DFT results

Within B3LYP-D4/C-PCM, the second transition state in the aqueous cleavage of the Zr-N bond of Zr(OH)3-NH2 (a cluster model of the oxidised surface of a nitride of Zr) by H3PO4 (3 further explicit waters, etchant at 1 mol/L, a path on which the metal first binds the new group; at this point: Zr-O forms) is found to have a Zr–N distance to the leaving group of 2.353 Å, a magnitude of the imaginary vibrational frequency of 143 cm^-1, a length of the partially formed Zr-O bond of 3.000 Å and an attack angle relative to the bond to the leaving group of 125 °.
Within DD-RSH-CAM, Au on Sn's site in rutile SnO2 (space group P42/mnm) (remark: spin-orbit coupling matters here, and is left out; less sure for a partly filled d or f shell; a lower state may be missing; the host's gap may be too wide) is found to have a (+/0) level relative to the valence band maximum of 2.57 eV, a (+/0) level's depth below the conduction band minimum of 1.57 eV, a (0/-) level relative to the valence band maximum of 3.14 eV and a (0/-) level's depth below the conduction band minimum of 1.00 eV.
Within DFT-r2SCAN, charge-compensated Sr-doped tetragonal ZrO2 (P42/nmc) with Sr on 3.12% of cation sites and vacancies on 1.56% of O sites (+3% biaxial strain relative to the polar phase's (111) plane, lowest-energy orientation for this phase, one Zr31SrO63 SQS cell) (remark: the same calculation in r2SCAN+rVV10 missed its lab check; the tetragonal cell is distorted, and is tetragonal only on average) is found to have a mean static relative permittivity at constant strain of 27.2, a strain-clamped static relative permittivity normal to the film, c axis at about 55° to the normal of 26.3, a lowest principal static dielectric constant at constant strain of 20.6, a second-largest principal static permittivity at constant strain of 27.4 and a largest principal low-frequency dielectric constant, clamped (fixed strain) of 33.8.
Within r2SCAN + T-matrix and Boltzmann transport, substitutional nitrogen on the oxygen site in rutile GeO2 (space group P42/mnm, No. 136) (neutral defect, S = 1/2, concentration 1 × 10²⁰ cm⁻³, directionally averaged) (remark: this method missed its lab check; leaves out scattering by the defect's spin or reorientation) is found to have a reduction in lattice thermal conductivity at room temperature of 2.6 % and an added lattice thermal resistivity Δ(1/κL) at room temperature of 0.49 m K/kW.
the surface reaction CHCHCHCC_ads → CHCHCC_ads + CH_ads on Al3Ta(110), Al termination was studied in optB88-vdW//rev-vdW-DF2 (remark: the same calculation in rev-vdW-DF2 missed its lab check), where its forward activation barrier from the adsorbed reactant equals 1.75 eV.
the reaction Ti(CH3NCH2)(N(CH3)2)2(Cp)* → Ti(N(CH3)2)2(Cp)* + CH3NCH2* on Al-terminated Al3Ti(110) was studied in RPBE//rev-vdW-DF2, where its forward activation barrier from the adsorbed reactant equals 0.57 eV.
a WS2/MoS2/WS2 trilayer with AbA BaB AbA stacking (atomic planes listed from the bottom, A/B/C for anions, layers strained to share one in-plane unit cell) was studied in r2SCAN+rVV10 (remark: not checked against measurements), where its interlayer charge transfer (electrons moving from layer 1 up to layer 2) equals 0.87 ×10¹² cm⁻² and its interlayer charge transfer (electrons moving from layer 2 up to layer 3) equals -0.87 ×10¹² cm⁻².
Within CCSD(T)//ωB97X-D3(BJ), e + SrH2 → H + SrH+ + 2e (dissociative ionization, gas phase) (remark: not checked against measurements) is found to have a 0 K thermochemical threshold energy of 7.66 eV.
Within rev-vdW-DF2, the surface reaction Ru(PF3)3_ads → Ru(PF3)2_ads + PF3_ads on RuAl(100), Al termination (remark: this method missed its lab check; the barrier may be too low, as DFT didn't follow the whole path) is found to have a forward activation barrier from the adsorbed reactant of 1.24 eV.
Within r2SCAN-D4//ωB97X-D3(BJ), gaseous Mn(O2CH)2⁻ (septet, anion of: bis(formato)manganese) (remark: a ground state's spin is unsure) is found to have an Eel(quintet) − Eel(septet) of 0.19 eV.
the gas-phase reaction CH3C(CH3)NH → CH3C(CH3)N + H was studied in ωB97M(2)//PBE0-D3(BJ) (remark: not checked against measurements), where its enthalpy change for the reaction at 298 K equals 379.0 kJ mol⁻¹.
Within r2SCAN+rVV10, a tetragonal BaTiO3(001) thin film (space group P4mm) with silver (001) top and bottom electrodes shorted together (16 cation planes thick, ending in TiO2 below and BaO above, fcc Ag strained to fit the film, abrupt single-domain model, polarized toward the top interface, reached by spontaneous reversal from the opposite polarity, at the interface that the polarization points away from) (remark: not checked against measurements) is found to have a N_contacts/A for O(film)–Ag(electrode) of 12.7 per nm², a shortest O(film)–Ag(electrode) distance of 2.33 Å, a ⟨d⟩ of O(film)–Ag(electrode) contacts of 2.33 Å, a N_contacts/A for Ti(film)–Ag(electrode) of 25.4 per nm², a shortest Ti(film)–Ag(electrode) distance of 3.19 Å and a ⟨d⟩ of Ti(film)–Ag(electrode) contacts of 3.19 Å.
diffusion of the Si vacancy along the metastable form of the coincidence interface of Si-terminated NiSi2(111) with N-terminated TiN(111) (7:12 coincidence cell, rotation angle 10.9°, TiN strained by -2.8% and -2.8%) was studied in DFT-PBEsol (remark: the same calculation in r2SCAN missed its lab check; an idealized interface; the clean interface may be only metastable), where its defect segregation energy with respect to bulk NiSi2 (negative = bound) equals -0.11 eV.
Within DFT-r2SCAN, an O atom (neighbours Zn at 1.94 Å (which has 4 O), Zn at 2.05 Å (5 O), In at 2.09 Å (5 O), In at 2.24 Å (5 O); 2.53 Å from the defect) at interstitial H (charge -1; as H on metal; nearest metals Zn at 1.6 Å, Zn at 1.8 Å, In at 2.2 Å, Zn at 2.6 Å and Zn at 3.4 Å) in amorphous In-Zn oxide (In:Zn = 1:3) (remark: not checked against measurements; a learned potential made the glass; usually not the lowest form at this charge; includes a lasting rearrangement of the glass; without the cell's charged background, about 0.2 eV higher per unit of positive charge; with the core hole its sign may differ) is found to have an O 1s XPS binding energy shift (initial-state approximation) referenced to the mean of all O sites in the defect-free film of 0.09 eV and an O 1s binding energy shift in the initial-state approximation, relative to the same atom without the defect of -0.30 eV.
AlN (wurtzite), Sc content 16.7% of cation sites ((0001) epitaxial film, +2% biaxial strain, alloy modeled by one Al40Sc8N48 SQS) was studied in DFT (LDA) (remark: the same calculation in r2SCAN+rVV10 missed its lab check), where its electronic dielectric constant in the basal plane equals 4.96 and its ion-clamped dielectric constant parallel to c equals 5.23.
Substitutional aluminum on the gallium site complexed with the zinc vacancy in indium gallium zinc oxide InGaZnO4 (space group P2/m, No. 10) (Ga and Zn ordered in rows, charge -1, spin 1/2, about C1 symmetry, nucleus: Zn with 4 O at 1.97 to 1.99 Å, 1.99 Å from the atom with the most spin) was studied in DFT-HSE06 (remark: this charge is never the stable one), where its quadrupole coupling constant of ⁶⁷Zn equals 10.6 MHz, its quadrupole asymmetry parameter equals 0.23, its net unpaired spin inside the atomic Voronoi polyhedron equals 0.001 electrons, its local s-channel spin population (PAW-sphere projection) equals -0.004 electrons, its atomic p spin population ρp (PAW sphere) equals -0.006 electrons and its d contribution to the site's PAW-sphere spin magnetisation equals 0.010 electrons.
Within PBE0-D3(BJ)//ωB97X-D3(BJ), the gas-phase dissociative ionization e⁻ + SnHMe2 → SnHMe⁺ (rearranged) + CH3 + 2 e⁻ (remark: not checked against measurements) is found to have a 0 K thermochemical threshold energy of 8.90 eV.
WF6 adsorbed on a full inhibitor layer of acetylacetone (enol) (bound by Hacac → C5H7O2* + ½ H2; 3.4 per nm²) on bare (100) face of TiN (supercell area 1.78 nm², p_gas = 10 Pa) was studied in transition-state theory on optB88-vdW//r2SCAN+rVV10 (remark: not checked against measurements; each molecule is taken to wait as the bound ion; its electronic state is in doubt; the adsorbed precursor is ionized, so this holds only at about one per cell; with estimated vibrations), where its log10 of the equilibrium fractional coverage by the intact molecule at 400 °C, ignoring reactions equals -3.2.
Within r2SCAN-D4//PBE0-D3(BJ), the gas-phase reaction Cu(iPrCp)2 → Cu(iPrCp) + iPrCp (remark: not checked against measurements; the functionals disagree widely) is found to have a bond strength as the dissociation enthalpy at T = 298 K of 252.1 kJ mol⁻¹.
Within PBEsol on HSE06 geometries, substitutional gold on the silicon site in beta-Si3N4 (charge -2, spin 1/2, about C1 symmetry, nucleus: Si with 4 N at 1.66 to 1.75 Å, 3.17 Å from the atom with the most spin) (remark: the isotropic part lacks core polarization) is found to have an isotropic HFCC of ²⁹Si of 9.42 MHz and a b(²⁹Si) (A∥ = a + 2b) of -1.22 MHz.
interstitial H in amorphous In-Ga-Zn-O with an In:Ga:Zn atomic ratio of 5:1:3 (EF = E_CBM, μ = ½E(H2)) was studied in DD-PBE0 (remark: a learned potential made the glass; not checked against measurements), where its inter-sample standard deviation of the defect formation energy at its most stable site, charge +1 equals 0.14 eV and its standard deviation of the per-sample minimum formation energy over sites for q = -1 (non-hydride configurations excluded at q = -1) equals 0.33 eV.
Within PBE0-D3(BJ), the gas-phase reaction InMe2(NHiPr) → InMe2 + NHiPr is found to have a r(In-N), leaving ligand, reactant geometry of 2.027 Å, a Σ(Wiberg-Mayer bond orders) to the leaving ligand of 0.96, an inverse compliance constant of the breaking bond of 279 N/m, a Bader charge of the leaving ligand in the reactant of -0.57 e and an electronic dissociation energy to frozen fragments of 303 kJ mol⁻¹.
the aqueous reaction of HF with SiF3-OB(OH)2 (a model cluster for borosilicate glass) that breaks the Si–O bond (1 M etchant, 3 more waters treated explicitly, associative channel) was studied in r2SCAN-D4/SMD//B3LYP-D4 (remark: this method missed its lab check), where its Gibbs free energy of association of the separated reactants into the reactant complex at 25 °C equals 21.7 kJ mol⁻¹, its G(TS1) − G(separated reactants) for Si–F bond formation with H transfer at 25 °C equals 24.2 kJ mol⁻¹, its G_rel of the 1st intermediate (adduct, T = 25 °C, referenced to separated reactants) equals -11.3 kJ mol⁻¹, its ΔG(separated reactants → TS2) for Si–O bond formation with transfer of H at 25 °C equals 15.9 kJ mol⁻¹, its free energy of intermediate 2 (an adduct) with respect to the isolated reactants at 25 °C equals -3.6 kJ mol⁻¹ and its relative Gibbs energy of intermediate 3 (adduct, 25 °C, separated reactants = 0) equals -12.7 kJ mol⁻¹.
Within HSE06 + transition-state theory with r2SCAN prefactors, interstitial H in amorphous In-Ga-Zn-O with an In:Ga:Zn atomic ratio of 2:3:1 (174-atom cell, configuration 3) (remark: a learned potential made the glass; the activation energy is too high, to judge by measurements) is found to have a trap-limited defect diffusivity at 100 °C as log10(D in cm²/s), EF at the CBM, trapping in charge state -1 of -16.9, a trap-limited defect diffusivity at 200 °C as log10(D in cm²/s), EF at the CBM, trapping in charge state -1 of -13.7, a trap-limited defect diffusivity at 300 °C as log10(D in cm²/s), EF at the CBM, trapping in charge state -1 of -11.6 and a trap-limited defect diffusivity at 400 °C as log10(D in cm²/s), EF at the CBM, trapping in charge state -1 of -10.1.
Within ωB97M-V//ωB97X-D3(BJ), gaseous PH2(vinyl) (name: vinylphosphine) is found to have a P 3p contribution to the hole orbital after ionisation without geometry relaxation of 70 %, a P 3s contribution to the hole orbital after ionisation without geometry relaxation of 14 %, a H 1s contribution to the hole orbital after ionisation without geometry relaxation of 9 %, a C 2p contribution to the hole orbital after ionisation without geometry relaxation of 5 % and a hole-orbital RMS radius (vertical ionisation) of 1.5 Å.
Within DFT-PBEsol, the band of the symmetric N-H stretch of NH2 bonded to Al and Hf (one mode per cell) at the reacting site after the step N-H* + HfCl4 → N-HfCl3* + HCl on AlN(10-10) fully covered with Al–NH2 and N–H groups (one adsorbate per top-layer Al or N) (simulation cell of 0.9 nm²) (remark: not checked against measurements; the product may have lower forms; rough, from few k-points) is found to have an integrated IR absorption intensity per cell, summed over both in-plane polarisations of 3.6 km/mol.
Within LAK on r2SCAN geometries, a Zn atom (neighbours O at 1.88, 1.92, 1.99 and 2.20 Å; nearest metal Zn at 2.62 Å; 4.67 Å from the defect) at an O vacancy (charge +1; the missing O was bonded to 5 Zn; nearest metals Zn at 2.2 Å, Zn at 2.2 Å, Zn at 2.3 Å, Zn at 2.4 Å and Zn at 2.7 Å) in gallium zinc oxide (amorphous, 1 Ga per 5 Zn) (remark: a learned potential made the glass; it may ionize in a larger cell; this form is never the stable one in HSE06) is found to have a l = 0 component of the spin population in the atom's PAW augmentation sphere of 0.003 electrons, a p-electron spin moment of the atom within its PAW sphere of 0.003 electrons and a l = 2 spin population in the atom's PAW augmentation sphere of 0.002 electrons.
Pca21-phase HfO2 with Zr on 50% of cation sites, the Zr dopants taking adjacent cation planes normal to the polar phase's c axis in succession (unstrained Hf16Zr16O64 supercell) was studied in DFT-PBEsol, where its unit-cell parameter a equals 5.242 Å, its cell parameter b equals 5.034 Å and its c-axis lattice parameter equals 5.056 Å.
An O atom (bonded to 3 Ga; 3.16 Å from the defect) at interstitial H (charge -1; as a hydroxyl; nearest metals Ga at 2.5 Å, Ga at 2.5 Å, Ga at 2.8 Å, Ga at 3.0 Å and Ga at 3.0 Å) in amorphous Ga2O3 was studied in DFT-r2SCAN (remark: not checked against measurements; a learned potential made the glass; metals trap two of the electrons, and in HSE06 such forms are almost never as stable as charge +1; includes a lasting rearrangement of the glass; without the cell's charged background, about 0.2 eV higher per unit of positive charge; with the core hole its sign may differ), where its O 1s XPS binding energy shift (initial-state approximation) referenced to the mean of all O sites in the defect-free film equals -0.15 eV and its O 1s binding energy shift in the initial-state approximation, relative to the same atom without the defect equals 0.02 eV.
The etch step *RuO3 + *Cl → RuO3Cl(g) (the Ru is an adatom, and takes Cl from the terrace) on Ru(0001) with 4.0×10¹⁴ cm⁻² Cl adsorbed on the terrace (cell area 1.01 nm²) was studied in RPBE//r2SCAN+rVV10 (remark: not checked against measurements; the open-shell product is less sure), where its energy change of reaction through to fully separated products equals 3.95 eV.
Within DFT-r2SCAN, interstitial Ar in 3C-SiC (space group F-43m) (remark: the spin is unsure; a lower state may be missing) is found to have a number of unpaired spins in charge state +2 of 0.0, a number of unpaired spins in charge state +1 of 1, a number of unpaired spins in charge state 0 of 0.0 and a local magnetic moment on the Ar atom in charge state +1, within its PAW sphere of 0.00 μB.
Within r2SCAN+rVV10//rev-vdW-DF2, the (110) surface of cobalt silicide CoSi (space group P213, No. 198) (outer planes as cut: CoSi/Co/Co/CoSi at depths of 0.0/0.7/0.9/1.6 Å) (remark: not checked against measurements) is found to have an E_surf (at mid-range chemical potentials) of 2.8 J/m2.